First-principles data

K2MnGeF6 (R-3, No. 148); DFT (r2SCAN); E_form: -2.7 eV atom⁻¹